DFT (r2SCAN) predicts that LaB3C3 (space group Amm2) has a calculated density of 4.16 g cm⁻³, a crystal binding energy relative to isolated atoms of 6.70 eV per atom and a total density of states (TDOS) at EF of 0.299 per eV per atom. r²SCAN+rVV10 gives H5O2F (space group C2) a calculated density of 1.42 g cm⁻³, an E_compound − E_competing phases of 16 meV per atom and a crystal binding energy relative to isolated atoms of 3.52 eV per atom. DFT (r2SCAN) predicts that Y2Pt (space group Pnma) has a calculated density of 8.20 g cm⁻³, an E_compound − E_competing phases of -18 meV per atom, a crystal binding energy relative to isolated atoms of 5.64 eV per atom and a total density of states (TDOS) at EF of 0.93 per eV per atom. DFT (r2SCAN) predicts that the lithium scandium fluoride Li3ScF6 (space group P321) has a calculated density of 2.90 g cm⁻³, an E_compound − E_competing phases of 29 meV per atom and a crystal binding energy relative to isolated atoms of 4.99 eV per atom. DFT (r2SCAN) predicts that Na2LiVS4 (space group I-42m) has a calculated density of 2.37 g cm⁻³, an E_compound − E_competing phases of 38 meV per atom and a crystal binding energy relative to isolated atoms of 3.74 eV per atom. DFT (r2SCAN) gives intermetallic Ba2Y5Mg6 (space group I4/mmm) a calculated density of 3.46 g cm⁻³ and a crystal binding energy relative to isolated atoms of 2.76 eV per atom. As measured, Ga2Se3 (phase not stated) has a cohesive energy of 3.37 eV per atom (heats of formation). r²SCAN+rVV10 gives β-digallium triselenide a calculated density of 5.07 g cm⁻³, an E_compound − E_competing phases of -24 meV per atom and a crystal binding energy relative to isolated atoms of 3.51 eV per atom. r²SCAN+rVV10 predicts that Tc4O11F6 (space group P-1) has a calculated density of 4.14 g cm⁻³, an E_compound − E_competing phases of 28 meV per atom and a crystal binding energy relative to isolated atoms of 4.69 eV per atom. DFT (r2SCAN) predicts that NaCo2As2 (space group I4/mmm) has a calculated density of 5.68 g cm⁻³, an E_compound − E_competing phases of -5 meV per atom, a crystal binding energy relative to isolated atoms of 3.56 eV per atom and a total density of states (TDOS) at EF of 0.39 per eV per atom. DFT (r2SCAN) gives LaIrAsO (space group P4/nmm) a calculated density of 9.65 g cm⁻³, an E_compound − E_competing phases of -72 meV per atom, a crystal binding energy relative to isolated atoms of 6.24 eV per atom and a total density of states (TDOS) at EF of 0.28 per eV per atom. r²SCAN+rVV10 gives the magnesium zirconium nitride MgZrN2 (space group I41/amd) a calculated density of 5.24 g cm⁻³ and a crystal binding energy relative to isolated atoms of 6.02 eV per atom. r²SCAN+rVV10 predicts that potassium trifluorostannate(II) (space group R3c) has a calculated density of 3.80 g cm⁻³, an E_compound − E_competing phases of 50 meV per atom and a crystal binding energy relative to isolated atoms of 4.11 eV per atom. DFT (r2SCAN) predicts that the holmium magnesium titanium oxide Ho2MgTiO6 (space group P21) has a calculated density of 7.41 g cm⁻³ and an E_compound − E_competing phases of 42 meV per atom. r²SCAN+rVV10 predicts that the potassium platinum selenide K2PtSe2 (space group Immm) has a calculated density of 5.43 g cm⁻³, an E_compound − E_competing phases of -98 meV per atom and a crystal binding energy relative to isolated atoms of 3.74 eV per atom. DFT (r2SCAN) gives CaC6 (space group R-3m) a calculated density of 2.58 g cm⁻³, an E_compound − E_competing phases of 35 meV per atom, a crystal binding energy relative to isolated atoms of 6.89 eV per atom and a total density of states (TDOS) at EF of 0.20 per eV per atom. In the lab, YbAg (Pm-3m) shows a density of 9.36 g/cm³ (high-temperature form, CsCl type, X-ray density, X-ray diffraction). DFT (r2SCAN) gives B2 YbAg a calculated density of 9.86 g cm⁻³, an E_compound − E_competing phases of -34 meV per atom, a crystal binding energy relative to isolated atoms of 2.79 eV per atom and a total density of states (TDOS) at EF of 1.02 per eV per atom.